When tetragonal KNaSmTaO5 (P4/nmm, No. 129) is calculated with HSE06, the maximum site-projected spin moment is 5.000 μ_B. We ran HSE06 on monoclinic Cs4IrSO3 (Cm, No. 8) and found that its maximum site-projected spin moment is 0.458 μ_B. We ran r2SCAN+rVV10 on CaNi4O8 (R-3m) and found that its maximum site-projected spin moment is 1.690 μ_B. When a (11-20) slab of rhombohedral La2FeSnO6 (R-3, No. 148) (8.7-Å-thick slab) is calculated with r2SCAN (remark: not the ground state), the maximum site-projected spin moment is 3.878 μ_B. When a (111) slab of cubic Rb2OsF6 (Fm-3m, No. 225) (14.9-Å-thick slab) is calculated with HSE06, the maximum site-projected spin moment is 1.247 μ_B. We ran r2SCAN on a neutral vacant platinum site (Va_{Pt}) in orthorhombic SrPtO3 (Cmcm, No. 63) (periodic cell with 30 atoms) and found that its maximum site-projected spin moment is 0.392 μ_B. We ran r2SCAN0 on Nb substituting for Si in alpha-quartz SiO2 (P3221) (1 in 9) (remark: doubtful: differences from other cells or methods may come from unequal k-meshes, smearings or other settings) and found that its maximum site-projected spin moment is 0.724 μ_B. We ran r2SCAN on rhombohedral Ba3Cr2S6 (R-3c, No. 167) (remark: not the ground state) and found that its maximum site-projected spin moment is 2.991 μ_B.